According to r2SCAN, CaAuSi in P-6m2, No. 187 (no spin) has a shear modulus of 32 GPa and a Young's modulus of 84 GPa.